Computed values

Task: estimate the DFT (PBE) result for cubic PtIrMo$_{6}$ (Pm$\bar{3}$, #200) (1/1 superlattice).
Answer: density 12.78 g/cm³, mean distance to the nearest neighbour 2.565 Å, lattice constant a 5.001 Å, mean distance from Pt to its 12 nearest neighbours 2.799 Å and mean distance from Ir to its 12 nearest neighbours 2.793 Å

Q: What does PET-OMat-S (machine-learned potential) give for monoclinic Ni$_{2}$Co$_{2}$SiGe$_{3}$ (Pm, #6) (1/1 superlattice)?
A: The bulk modulus is 153 GPa.

Task: estimate the PET-OMat-S (machine-learned potential) result for hexagonal Ir$_{6}$LuDyB$_{4}$ (P6/mmm, #191) (1/1 superlattice).
Answer: volume 13.5 Å³/atom

Q: What does DFT (PBEsol) give for monoclinic Sn$_{2}$Pb$_{2}$S$_{2}$TeSe (Pm, #6) (1/1 superlattice)?
A: The mean distance from Te to its 6 nearest neighbours is 3.115 Å and the mean distance from Se to its 6 nearest neighbours is 3.052 Å.